Relaxed structures from a DFT study of an O vacancy holding one H in amorphous In-Sn-Zn oxide (In:Sn:Zn = 1:1:1)

They can include metastable forms and reference structures, such as a clean host or a free molecule. Learned potentials proposed many of the starting structures, and made any amorphous part.

A periodic cell (HIn20O89Sn20Zn20, charge +1), relaxed in r2SCAN:
150
Lattice="12.3574 0 0 0 12.3574 0 0 0 12.3574" pbc="T T T"
O 9.576 5.626 0.001
O 0.153 7.401 0.048
In 10.343 7.676 0.127
Zn 6.506 9.203 0.079
O 11.678 1.024 0.205
O 11.826 3.957 0.299
O 10.756 9.744 0.436
O 1.816 9.948 0.706
In 0.788 5.533 0.814
O 8.308 8.844 0.837
O 4.166 0.233 0.997
Zn 6.015 0.564 1.078
Sn 9.202 10.838 1.148
O 7.157 2.067 1.162
O 7.106 11.199 1.308
O 6.692 6.506 1.377
Sn 4.594 6.731 1.44
O 2.453 6.979 1.403
O 4.896 8.843 1.393
Zn 12.332 9.873 1.464
In 3.677 10.645 1.507
O 1.219 2.026 1.622
Zn 6.592 4.245 1.617
O 4.583 4.585 1.679
O 9.736 0.328 2.001
Zn 2.858 1.183 2.188
O 9.87 7.08 2.203
Sn 11.739 1.108 2.255
O 10.499 2.778 2.356
Sn 7.939 7.629 2.47
O 12.181 11.52 2.514
Sn 8.617 1.94 2.56
In 10.281 4.876 2.619
O 8.213 4.029 2.661
O 12.32 5.689 2.68
O 2.585 11.745 3.028
O 0.114 8.66 3.109
O 9.069 10.322 3.155
Zn 3.778 4.122 3.349
Sn 7.062 10.923 3.339
O 4.663 6.836 3.432
O 5.035 10.866 3.352
O 7.183 0.593 3.524
In 1.568 7.062 3.52
O 6.875 8.901 3.541
Zn 11.012 7.547 3.75
O 3.297 2.22 3.933
In 4.799 8.825 3.878
In 1.075 10.563 3.908
O 7.846 6.344 4.008
O 2.636 8.962 4.032
O 12.118 1.539 4.201
O 2.557 5.28 4.273
O 5.697 4.043 4.35
Zn 3.843 11.987 4.482
O 8.882 2.296 4.61
Zn 7.742 3.947 4.624
Zn 5.914 5.965 4.631
O 10.367 5.781 4.66
In 9.804 10.423 5.122
In 1.46 1.974 5.268
Zn 10.633 1.729 5.433
O 9.996 8.327 5.41
O 11.919 10.376 5.382
O 7.458 10.889 5.406
In 7.705 0.766 5.585
O 0.727 6.854 5.582
In 4.731 2.71 5.653
Zn 11.833 5.239 5.745
O 2.02 11.839 5.699
Sn 8.686 6.686 5.846
O 9.669 12.354 5.869
Zn 2.816 8.926 5.979
O 4.805 9.371 5.979
O 4.965 12.308 5.994
O 6.595 7.058 6.077
O 0.917 3.918 6.154
O 8.176 4.788 6.294
Sn 2.381 5.46 6.292
O 3.574 7.102 6.285
Zn 12.009 8.416 6.319
O 3.014 1.958 6.647
O 6.549 2.173 6.571
O 0.031 1.122 6.875
Sn 6.054 10.733 6.891
O 4.059 4.352 6.983
O 1.353 9.45 7.039
Sn 0.445 11.424 6.966
Sn 5.195 7.701 7.333
O 10.073 2.35 7.365
In 3.335 0.093 7.507
O 11.112 4.948 7.552
Zn 10.093 0.257 7.76
O 9.083 7.076 7.839
O 11.127 10.917 7.902
O 7.251 12.025 7.949
In 12.02 2.984 8.017
In 8.698 3.805 7.993
O 6.509 9.105 8.07
O 1.783 6.12 8.194
O 11.837 8.019 8.315
O 4.685 11.124 8.349
Zn 3.19 2.988 8.393
In 6.174 1.435 8.539
Zn 5.369 4.635 8.595
O 1.649 11.781 8.576
In 1.652 8.177 8.658
O 3.773 8.528 8.671
O 5.781 6.485 8.814
Sn 10.749 6.383 8.919
O 4.161 1.418 9.019
O 1.413 3.318 9.025
O 6.87 3.38 9.086
In 7.961 8.12 9.306
O 9.291 0.566 9.427
O 8.898 9.979 9.455
O 9.393 4.918 9.647
In 10.991 9.71 9.637
O 3.746 4.47 9.795
Sn 1.734 5.05 9.923
Sn 4.477 9.986 9.946
Sn 7.836 11.539 10.017
O 12.024 5.393 10.246
O 11.579 2.486 10.319
O 10.112 7.797 10.354
O 1.125 9.384 10.363
O 6.675 0.724 10.479
Zn 5.088 7.07 10.516
Sn 1.357 11.521 10.54
O 11.721 11.553 10.561
H 2.008 6.771 10.696
O 6.276 10.309 10.79
O 3.345 11.338 10.884
O 6.952 7.602 11.044
Zn 3.896 0.895 11.063
Sn 10.392 0.853 11.056
O 1.852 1.045 11.159
Sn 10.455 4.167 11.198
O 3.859 8.623 11.291
In 7.133 2.577 11.36
O 9.246 2.558 11.543
O 9.023 11.807 11.736
O 4.975 2.254 11.775
In 4.305 4.137 11.87
O 1.961 4.174 11.87
Zn 7.672 6.024 11.922
O 4.239 6.193 11.927
Sn 0.716 2.43 12.02
O 6.582 4.462 11.957
Sn 1.973 8.261 12.01

A periodic cell (HIn20O89Sn20Zn20, charge +1), relaxed in HSE06:
150
Lattice="12.3574 0 0 0 12.3574 0 0 0 12.3574" pbc="T T T"
O 0.158 7.41 0.04
In 10.347 7.68 0.122
Zn 6.513 9.194 0.065
O 11.658 1.034 0.209
O 11.819 3.962 0.286
O 10.738 9.737 0.483
O 1.829 9.931 0.734
In 0.775 5.542 0.791
O 8.303 8.841 0.851
O 4.175 0.219 1.027
Zn 6.023 0.551 1.141
O 7.171 2.058 1.171
Sn 9.193 10.843 1.16
O 7.12 11.191 1.328
O 6.691 6.507 1.366
Sn 4.592 6.74 1.43
O 2.454 6.976 1.387
O 4.889 8.841 1.381
Zn 12.336 9.896 1.473
In 3.678 10.639 1.524
O 1.206 2.005 1.608
Zn 6.604 4.269 1.612
O 4.585 4.603 1.674
O 9.74 0.332 2.006
Zn 2.848 1.172 2.206
O 9.857 7.058 2.192
Sn 11.739 1.111 2.256
O 10.498 2.779 2.362
Sn 7.934 7.613 2.461
O 12.195 11.537 2.535
Sn 8.625 1.941 2.56
O 8.223 4.024 2.668
In 10.296 4.869 2.66
O 12.326 5.69 2.659
O 2.59 11.725 3.041
O 0.117 8.662 3.123
O 9.07 10.344 3.169
Zn 3.774 4.149 3.347
Sn 7.066 10.904 3.349
O 4.684 6.845 3.414
O 5.045 10.842 3.354
O 7.183 0.573 3.51
In 1.56 7.067 3.512
O 6.881 8.891 3.526
Zn 10.992 7.56 3.738
O 3.275 2.257 3.933
In 4.806 8.816 3.884
In 1.076 10.555 3.919
O 7.852 6.357 4.014
O 2.641 8.954 4.041
O 12.123 1.565 4.193
O 2.563 5.319 4.282
O 5.691 4.048 4.372
Zn 3.838 11.932 4.5
O 8.872 2.274 4.601
Zn 7.737 3.935 4.631
Zn 5.92 5.973 4.629
O 10.374 5.788 4.659
In 9.809 10.422 5.123
In 1.453 2.003 5.264
Zn 10.631 1.704 5.434
O 9.979 8.331 5.407
O 11.919 10.373 5.392
O 7.44 10.892 5.412
In 7.691 0.751 5.56
In 4.707 2.72 5.649
O 0.738 6.867 5.584
O 2.013 11.809 5.702
Zn 11.843 5.27 5.758
Sn 8.684 6.691 5.847
O 9.648 12.342 5.879
Zn 2.821 8.907 5.986
O 4.82 9.352 5.981
O 4.951 12.263 6.007
O 0.932 3.934 6.146
O 6.606 7.043 6.092
O 8.212 4.789 6.288
Sn 2.381 5.474 6.295
O 3.589 7.093 6.305
Zn 12.026 8.424 6.338
O 6.512 2.127 6.54
O 3.007 1.928 6.627
O 0.017 1.121 6.862
Sn 6.05 10.725 6.903
O 4.024 4.333 6.981
Sn 0.453 11.426 6.961
O 1.366 9.449 7.059
Sn 5.206 7.703 7.337
O 10.076 2.368 7.376
In 3.345 0.082 7.503
O 11.143 4.968 7.562
Zn 10.109 0.266 7.762
O 9.095 7.078 7.84
O 11.151 10.927 7.908
In 12.012 2.998 8.007
In 8.697 3.816 7.994
O 7.228 12.012 7.973
O 6.527 9.095 8.053
O 1.796 6.128 8.203
O 11.846 8.022 8.329
O 4.667 11.096 8.347
Zn 3.164 2.972 8.379
In 6.181 1.438 8.529
Zn 5.346 4.629 8.593
O 1.645 11.805 8.562
In 1.667 8.178 8.673
O 3.792 8.524 8.688
O 5.755 6.474 8.8
Sn 10.759 6.39 8.926
O 4.171 1.416 8.995
O 1.393 3.329 9.009
O 6.87 3.378 9.043
In 7.979 8.138 9.293
O 9.309 0.541 9.436
O 8.898 9.99 9.466
O 9.419 4.911 9.627
In 10.986 9.72 9.622
O 3.726 4.454 9.802
Sn 1.728 5.045 9.919
Sn 4.463 9.995 9.958
Sn 7.835 11.546 10.02
O 12.027 5.397 10.243
O 11.576 2.483 10.333
O 10.129 7.817 10.349
O 1.157 9.393 10.367
O 6.695 0.742 10.463
Zn 5.078 7.086 10.498
Sn 1.352 11.532 10.513
O 11.727 11.537 10.576
H 2.009 6.765 10.699
O 6.266 10.319 10.781
O 3.328 11.351 10.869
O 6.96 7.607 11.01
Zn 3.88 0.914 11.05
Sn 10.384 0.856 11.063
O 1.827 1.047 11.154
Sn 10.454 4.168 11.191
O 3.845 8.629 11.29
In 7.125 2.561 11.384
O 9.24 2.565 11.516
O 9.023 11.807 11.744
O 4.962 2.266 11.772
In 4.306 4.147 11.868
O 1.94 4.173 11.862
Zn 7.666 6.025 11.894
O 4.265 6.194 11.924
Sn 0.698 2.429 12.02
O 6.591 4.449 11.953
Sn 1.974 8.271 12.02
O 9.578 5.652 12.302

A periodic cell (HIn20O89Sn20Zn20, net moment 1 μB), relaxed in r2SCAN:
150
Lattice="12.3574 0 0 0 12.3574 0 0 0 12.3574" pbc="T T T"
O 9.697 5.52 0.053
O 0.047 7.317 0.095
In 10.282 7.674 0.129
O 11.721 0.984 0.221
O 11.893 3.839 0.308
O 10.677 9.758 0.42
O 1.594 10.22 0.421
O 8.242 8.877 0.751
In 0.731 5.443 0.874
O 4.111 0.32 1
Zn 5.969 0.609 1.063
O 7.186 2.042 1.097
Sn 9.115 10.882 1.088
O 6.509 6.626 1.316
O 7.078 11.29 1.284
Sn 4.427 6.735 1.445
In 3.55 10.737 1.377
Zn 6.645 4.535 1.519
O 2.304 6.733 1.549
Zn 12.219 10.016 1.455
O 4.167 8.793 1.64
O 1.203 2.018 1.671
O 4.589 4.58 1.655
O 9.698 0.342 1.98
O 9.749 7.123 2.17
Sn 11.691 1.145 2.266
Zn 2.838 1.207 2.252
O 10.433 2.795 2.352
Sn 7.815 7.677 2.388
Sn 8.556 1.946 2.542
O 8.134 4.055 2.644
In 10.157 4.909 2.575
O 12.078 11.555 2.62
O 12.166 5.686 2.703
O 0.06 8.675 3.017
O 2.501 11.717 2.994
O 8.991 10.295 3.089
O 4.968 10.934 3.311
Sn 6.985 10.948 3.295
Zn 3.8 4.176 3.358
O 6.698 8.939 3.391
O 7.145 0.617 3.531
O 4.566 6.808 3.461
In 1.48 7.016 3.56
Zn 10.952 7.558 3.679
In 4.619 8.863 3.776
O 7.776 6.403 3.945
In 1.028 10.524 3.919
O 3.267 2.204 3.968
O 2.49 8.921 4.13
O 12.076 1.609 4.218
O 2.479 5.206 4.305
O 5.623 4.08 4.381
Zn 3.782 11.982 4.464
O 8.81 2.324 4.588
Zn 7.621 3.923 4.623
Zn 5.878 6.026 4.613
O 10.297 5.789 4.661
In 9.828 10.445 5.013
In 1.421 1.928 5.312
O 9.958 8.348 5.346
O 7.442 10.867 5.343
Zn 10.556 1.831 5.366
O 11.926 10.321 5.415
In 7.71 0.739 5.594
In 4.677 2.676 5.636
O 0.655 6.81 5.592
O 2.02 11.824 5.704
O 9.699 0.007 5.792
Zn 11.752 5.216 5.759
Sn 8.665 6.691 5.776
O 4.78 9.344 5.949
Zn 2.824 8.913 6.023
O 4.922 12.298 5.978
O 6.592 7.074 6.079
O 0.835 3.88 6.194
O 8.139 4.8 6.252
Sn 2.346 5.415 6.308
O 3.527 7.077 6.346
Zn 11.977 8.406 6.314
O 6.513 2.179 6.501
O 2.975 1.923 6.683
Sn 6.04 10.73 6.818
O 0.042 1.043 6.962
O 4.023 4.311 6.975
Sn 0.529 11.354 7.032
O 1.369 9.41 7.081
O 10.109 2.39 7.281
Sn 5.173 7.683 7.341
In 3.351 0.068 7.55
Zn 10.304 0.29 7.649
O 11.014 4.897 7.597
O 9.133 7.03 7.777
O 7.289 12.07 7.805
O 11.201 10.886 7.907
In 12.063 2.96 8.017
In 8.779 3.889 7.951
O 6.494 9.108 8.024
O 1.742 6.05 8.182
O 11.863 7.964 8.281
O 4.735 11.104 8.327
Zn 3.216 2.956 8.416
In 6.216 1.482 8.479
Zn 5.386 4.599 8.534
In 1.691 8.102 8.662
O 1.727 11.697 8.669
O 5.762 6.436 8.772
O 3.787 8.5 8.783
Sn 10.772 6.382 8.942
O 4.212 1.39 9.024
O 1.446 3.3 9.047
O 6.936 3.421 9.009
In 8.072 8.221 9.133
O 9.469 0.589 9.319
O 9.06 10.018 9.272
In 11.111 9.694 9.643
O 3.8 4.413 9.789
O 9.336 4.961 9.753
Sn 8.007 11.608 9.837
Sn 4.715 9.956 9.924
Sn 1.792 5.024 9.956
O 12.019 5.317 10.229
O 6.815 0.773 10.35
O 11.665 2.432 10.307
O 1.056 9.298 10.311
O 10.186 7.805 10.352
Zn 5.293 6.933 10.567
O 6.604 10.366 10.55
O 11.807 11.528 10.585
H 2.007 6.691 10.672
Sn 1.45 11.372 10.681
O 7.285 7.392 10.826
O 3.491 11.2 10.945
Sn 10.49 0.809 11.02
Zn 3.951 0.854 11.041
O 1.938 0.933 11.217
Sn 10.565 4.093 11.192
In 7.187 2.552 11.354
Zn 8.012 5.722 11.352
O 4.849 8.681 11.418
O 9.314 2.522 11.485
O 9.073 11.823 11.648
O 5.039 2.235 11.729
O 2.01 4.084 11.886
In 4.33 4.119 11.871
O 6.652 4.487 11.874
O 4.157 6.198 11.898
Sn 0.808 2.348 12.035
Zn 6.701 8.989 11.997
Sn 1.805 8.248 12.101

A periodic cell (HIn20O89Sn20Zn20, net moment 1 μB), relaxed in HSE06:
150
Lattice="12.3574 0 0 0 12.3574 0 0 0 12.3574" pbc="T T T"
O 9.698 5.54 0.004
O 0.044 7.326 0.095
In 10.279 7.674 0.126
O 11.703 0.998 0.227
O 11.89 3.852 0.3
O 1.603 10.204 0.432
O 10.66 9.751 0.46
O 8.241 8.872 0.761
In 0.719 5.456 0.864
O 4.114 0.296 1.022
Zn 5.974 0.583 1.123
O 7.197 2.016 1.111
Sn 9.114 10.887 1.1
O 6.497 6.63 1.32
O 7.094 11.274 1.305
Sn 4.416 6.737 1.441
In 3.537 10.727 1.401
Zn 6.652 4.559 1.512
O 2.297 6.726 1.549
Zn 12.22 10.032 1.46
O 4.585 4.593 1.649
O 4.157 8.789 1.64
O 1.19 1.999 1.661
O 9.705 0.343 1.988
O 9.734 7.102 2.159
Sn 11.692 1.147 2.27
Zn 2.827 1.196 2.267
O 10.433 2.792 2.364
Sn 7.809 7.666 2.378
Sn 8.565 1.941 2.547
O 8.143 4.048 2.643
In 10.164 4.901 2.613
O 12.101 11.57 2.628
O 12.161 5.689 2.691
O 0.065 8.678 3.031
O 2.504 11.7 3.01
O 8.997 10.316 3.106
O 4.982 10.914 3.315
Sn 6.994 10.929 3.307
Zn 3.798 4.199 3.36
O 4.579 6.814 3.448
O 6.708 8.931 3.382
O 7.152 0.595 3.522
In 1.476 7.021 3.555
Zn 10.937 7.565 3.665
In 4.626 8.855 3.769
O 7.778 6.417 3.948
In 1.025 10.517 3.93
O 3.248 2.235 3.969
O 2.497 8.921 4.131
O 12.079 1.621 4.217
O 2.483 5.24 4.318
O 5.617 4.086 4.399
Zn 3.78 11.93 4.483
O 8.799 2.302 4.582
Zn 7.617 3.912 4.625
Zn 5.883 6.037 4.614
O 10.298 5.795 4.66
In 9.83 10.441 5.021
In 1.414 1.947 5.312
O 9.945 8.35 5.341
Zn 10.549 1.805 5.371
O 11.922 10.324 5.421
O 7.427 10.868 5.351
In 7.697 0.722 5.578
In 4.655 2.687 5.633
O 0.662 6.822 5.589
O 2.011 11.804 5.708
Zn 11.761 5.244 5.768
Sn 8.667 6.693 5.771
O 9.678 12.35 5.808
O 4.796 9.329 5.948
Zn 2.831 8.896 6.022
O 4.909 12.258 5.99
O 6.604 7.059 6.098
O 0.846 3.889 6.188
O 8.171 4.801 6.239
Sn 2.345 5.426 6.313
Zn 11.99 8.414 6.328
O 3.54 7.069 6.364
O 6.476 2.134 6.471
O 2.97 1.898 6.667
Sn 6.038 10.724 6.828
O 0.028 1.038 6.956
O 3.991 4.296 6.972
Sn 0.537 11.353 7.029
O 1.379 9.409 7.088
O 10.115 2.408 7.291
Sn 5.181 7.691 7.341
In 3.362 0.062 7.55
O 11.034 4.915 7.599
Zn 10.324 0.291 7.653
O 9.148 7.037 7.77
O 7.275 12.064 7.821
In 8.78 3.901 7.944
O 11.226 10.883 7.914
In 12.058 2.975 7.999
O 6.509 9.104 8.012
O 1.755 6.057 8.187
O 11.873 7.963 8.293
O 4.726 11.084 8.324
Zn 3.192 2.942 8.407
In 6.226 1.492 8.471
Zn 5.363 4.603 8.53
In 1.704 8.104 8.666
O 1.725 11.715 8.657
O 5.724 6.438 8.766
O 3.795 8.512 8.784
O 6.931 3.432 8.949
Sn 10.78 6.387 8.945
O 4.224 1.391 9.004
O 1.425 3.31 9.03
In 8.09 8.234 9.109
O 9.493 0.564 9.33
O 9.061 10.025 9.291
In 11.112 9.698 9.637
O 9.352 4.954 9.729
O 3.78 4.396 9.794
Sn 8.01 11.618 9.84
Sn 4.707 9.967 9.93
Sn 1.785 5.016 9.952
O 12.016 5.316 10.222
O 6.848 0.805 10.33
O 11.667 2.432 10.326
O 10.207 7.816 10.348
O 1.083 9.303 10.312
O 6.594 10.396 10.539
Zn 5.285 6.958 10.56
O 11.814 11.515 10.602
H 2.007 6.671 10.676
Sn 1.45 11.382 10.658
O 7.297 7.401 10.788
O 3.474 11.212 10.919
Sn 10.486 0.815 11.03
Zn 3.935 0.872 11.037
O 1.916 0.935 11.22
Sn 10.566 4.098 11.185
Zn 8.011 5.717 11.306
In 7.183 2.535 11.394
O 4.859 8.699 11.412
O 9.314 2.531 11.464
O 5.028 2.246 11.733
O 9.077 11.825 11.658
O 1.991 4.077 11.876
In 4.326 4.126 11.869
O 6.666 4.475 11.867
O 4.169 6.198 11.899
Sn 0.79 2.35 12.038
Zn 6.726 8.996 11.965
Sn 1.792 8.257 12.101

A periodic cell (HIn20O89Sn20Zn20, charge -1), relaxed in r2SCAN:
150
Lattice="12.3574 0 0 0 12.3574 0 0 0 12.3574" pbc="T T T"
O 9.693 5.515 0.063
O 0.041 7.339 0.104
In 10.3 7.68 0.132
O 11.719 1.003 0.225
O 11.904 3.859 0.319
O 1.508 10.446 0.33
O 10.675 9.779 0.409
O 8.255 8.884 0.756
In 0.727 5.487 0.874
O 4.106 0.311 1
Zn 5.962 0.604 1.057
O 7.19 2.027 1.091
Sn 9.114 10.892 1.084
O 6.488 6.639 1.316
In 3.492 10.729 1.305
O 7.078 11.291 1.284
Zn 12.229 10.068 1.425
Zn 6.647 4.558 1.514
Sn 4.389 6.73 1.457
O 1.205 2.009 1.686
O 4.622 4.556 1.663
O 2.349 6.5 1.717
O 4.113 8.797 1.664
O 9.695 0.348 1.976
O 9.735 7.128 2.17
Sn 11.688 1.147 2.272
Zn 2.836 1.182 2.255
O 10.428 2.796 2.35
Sn 7.803 7.677 2.386
Sn 8.551 1.947 2.542
O 8.127 4.053 2.64
In 10.144 4.911 2.561
O 12.122 5.718 2.708
O 12.047 11.56 2.659
O 0.083 8.687 2.982
O 2.494 11.682 2.979
O 8.989 10.31 3.088
O 4.974 10.946 3.323
Sn 6.983 10.952 3.297
Zn 3.807 4.178 3.353
O 6.696 8.944 3.39
O 7.147 0.621 3.534
O 4.58 6.82 3.475
In 1.505 6.986 3.586
Zn 10.991 7.531 3.646
In 4.609 8.88 3.77
O 7.768 6.4 3.944
In 1.028 10.496 3.912
O 3.278 2.156 3.977
O 12.074 1.633 4.22
O 2.488 8.902 4.161
O 5.621 4.077 4.395
O 2.498 5.151 4.355
Zn 3.775 11.991 4.454
O 8.809 2.325 4.587
Zn 7.616 3.921 4.624
Zn 5.875 6.029 4.626
O 10.288 5.77 4.67
In 9.85 10.44 4.998
In 1.419 1.907 5.324
O 9.969 8.339 5.321
O 7.442 10.867 5.346
Zn 10.556 1.837 5.368
O 11.939 10.302 5.418
In 7.72 0.731 5.596
In 4.676 2.664 5.638
O 0.651 6.799 5.579
O 2.013 11.834 5.701
O 9.708 0.002 5.784
Zn 11.755 5.204 5.757
Sn 8.674 6.686 5.767
Zn 2.834 8.883 6.046
O 4.786 9.333 5.957
O 4.914 12.29 5.984
O 6.603 7.069 6.091
O 0.822 3.859 6.205
O 8.132 4.797 6.253
Sn 2.364 5.383 6.333
Zn 11.978 8.393 6.304
O 3.547 7.053 6.358
O 6.517 2.17 6.495
O 2.975 1.919 6.694
Sn 6.039 10.724 6.819
O 0.032 1.031 6.969
O 4.045 4.29 6.994
Sn 0.538 11.342 7.041
O 1.382 9.405 7.093
O 10.108 2.387 7.275
Sn 5.184 7.677 7.355
In 3.354 0.057 7.556
Zn 10.317 0.286 7.649
O 10.998 4.888 7.595
O 9.135 7.03 7.769
O 7.29 12.068 7.801
In 8.788 3.893 7.949
O 11.194 10.874 7.886
In 12.061 2.959 8.02
O 6.508 9.104 8.025
O 1.734 6.034 8.158
O 11.86 7.939 8.254
O 4.734 11.085 8.329
Zn 3.222 2.939 8.432
In 6.226 1.484 8.475
Zn 5.393 4.594 8.55
In 1.678 8.089 8.68
O 1.725 11.718 8.678
O 5.761 6.433 8.791
O 3.783 8.491 8.801
Sn 10.77 6.378 8.94
O 4.226 1.376 9.023
O 1.449 3.301 9.041
O 6.948 3.418 9.007
In 8.094 8.229 9.134
O 9.459 0.613 9.308
O 9.075 10.029 9.278
In 11.129 9.706 9.642
O 3.815 4.383 9.793
O 9.328 4.963 9.756
Sn 8.016 11.62 9.833
Sn 4.717 9.951 9.941
Sn 1.804 5.019 9.955
O 12.005 5.308 10.221
O 0.946 9.362 10.239
O 6.818 0.781 10.346
O 11.661 2.45 10.306
O 10.186 7.807 10.344
O 6.618 10.378 10.537
O 11.78 11.597 10.543
H 1.991 6.656 10.582
Zn 5.31 6.933 10.594
Sn 1.421 11.408 10.709
O 7.309 7.392 10.822
O 3.493 11.204 10.942
Sn 10.488 0.829 11.014
Zn 3.956 0.853 11.034
O 1.945 0.972 11.199
Sn 10.572 4.103 11.197
Zn 8.023 5.716 11.335
In 7.189 2.554 11.357
O 4.91 8.688 11.436
O 9.316 2.534 11.491
O 9.066 11.845 11.649
O 5.045 2.228 11.736
O 2.019 4.071 11.885
In 4.323 4.109 11.885
O 6.659 4.491 11.869
O 4.159 6.186 11.905
Sn 1.819 8.332 12.033
Zn 6.738 9.002 11.988
Sn 0.816 2.363 12.052

A periodic cell (HIn20O89Sn20Zn20, charge -1), relaxed in HSE06:
150
Lattice="12.3574 0 0 0 12.3574 0 0 0 12.3574" pbc="T T T"
O 9.696 5.536 0.013
O 0.042 7.349 0.105
In 10.303 7.676 0.127
O 11.701 1.023 0.233
O 11.906 3.876 0.311
O 1.516 10.442 0.318
O 10.658 9.771 0.447
O 8.251 8.881 0.765
In 0.714 5.503 0.873
O 4.109 0.291 1.022
Zn 5.965 0.581 1.111
O 7.2 2.003 1.108
Sn 9.113 10.896 1.096
O 6.475 6.644 1.32
In 3.475 10.724 1.321
O 7.093 11.28 1.304
Zn 12.231 10.087 1.422
Zn 6.651 4.576 1.508
Sn 4.377 6.729 1.454
O 1.194 1.993 1.678
O 4.619 4.565 1.658
O 2.344 6.475 1.731
O 4.09 8.793 1.663
O 9.702 0.349 1.985
O 9.718 7.108 2.157
Zn 2.825 1.172 2.272
Sn 11.69 1.152 2.276
O 10.426 2.794 2.363
Sn 7.797 7.668 2.374
Sn 8.56 1.941 2.548
O 8.132 4.046 2.642
In 10.146 4.903 2.604
O 12.109 5.726 2.701
O 12.073 11.576 2.659
O 0.092 8.692 2.993
O 2.498 11.663 2.993
O 8.993 10.33 3.104
O 4.987 10.929 3.327
Sn 6.991 10.935 3.308
Zn 3.802 4.197 3.355
O 6.704 8.938 3.377
O 7.154 0.601 3.527
O 4.592 6.829 3.462
In 1.507 6.997 3.586
Zn 10.982 7.534 3.625
In 4.615 8.876 3.759
O 7.77 6.417 3.946
In 1.021 10.491 3.922
O 3.257 2.189 3.98
O 12.076 1.64 4.221
O 2.496 8.905 4.163
O 5.613 4.083 4.413
O 2.504 5.185 4.37
Zn 3.771 11.936 4.474
O 8.799 2.304 4.583
Zn 7.607 3.907 4.629
Zn 5.878 6.04 4.627
O 10.286 5.775 4.67
In 9.85 10.436 5.005
In 1.412 1.917 5.329
O 9.957 8.342 5.315
Zn 10.549 1.811 5.374
O 11.934 10.308 5.423
O 7.426 10.868 5.353
In 7.707 0.714 5.582
In 4.653 2.673 5.635
O 0.655 6.814 5.573
O 2 11.821 5.702
Zn 11.765 5.231 5.765
Sn 8.675 6.688 5.762
O 9.688 12.344 5.8
Zn 2.845 8.873 6.045
O 4.803 9.318 5.956
O 4.898 12.249 5.997
O 6.613 7.053 6.11
O 0.834 3.865 6.2
O 8.161 4.798 6.241
Sn 2.366 5.393 6.339
Zn 11.986 8.401 6.314
O 3.558 7.048 6.378
O 6.479 2.125 6.465
O 2.971 1.893 6.681
Sn 6.036 10.719 6.829
O 0.021 1.026 6.965
O 4.013 4.274 6.992
Sn 0.547 11.341 7.042
O 1.392 9.406 7.095
O 10.114 2.403 7.285
Sn 5.191 7.684 7.356
In 3.363 0.051 7.562
O 11.017 4.904 7.595
Zn 10.335 0.284 7.654
O 9.149 7.037 7.761
O 7.276 12.062 7.816
In 8.792 3.904 7.941
O 11.219 10.869 7.895
In 12.057 2.973 8.004
O 6.521 9.1 8.015
O 1.744 6.04 8.161
O 11.87 7.934 8.26
O 4.726 11.065 8.326
Zn 3.203 2.925 8.425
In 6.237 1.494 8.466
Zn 5.374 4.597 8.546
In 1.687 8.092 8.677
O 1.724 11.732 8.671
O 5.721 6.434 8.786
O 3.787 8.504 8.804
O 6.945 3.429 8.946
Sn 10.778 6.381 8.941
O 4.241 1.376 9.007
O 1.43 3.308 9.024
In 8.114 8.244 9.111
O 9.482 0.59 9.318
O 9.081 10.037 9.302
In 11.138 9.71 9.639
O 9.345 4.956 9.731
O 3.797 4.367 9.796
Sn 8.021 11.629 9.838
Sn 4.71 9.961 9.945
Sn 1.798 5.008 9.95
O 12.002 5.306 10.212
O 0.955 9.368 10.228
O 6.852 0.812 10.328
O 11.665 2.451 10.325
O 10.208 7.816 10.339
O 6.607 10.409 10.528
H 1.99 6.627 10.585
Zn 5.299 6.956 10.588
O 11.785 11.591 10.564
Sn 1.422 11.413 10.699
O 7.32 7.4 10.782
O 3.481 11.215 10.917
Sn 10.488 0.832 11.022
Zn 3.941 0.871 11.03
O 1.926 0.971 11.207
Sn 10.575 4.107 11.191
Zn 8.024 5.712 11.291
In 7.188 2.539 11.396
O 4.92 8.705 11.428
O 9.318 2.543 11.471
O 5.037 2.238 11.742
O 9.071 11.85 11.66
O 2.006 4.06 11.873
In 4.316 4.114 11.883
O 6.676 4.479 11.863
O 4.17 6.184 11.91
Sn 1.821 8.34 12.021
Zn 6.763 9.008 11.954
Sn 0.801 2.366 12.056
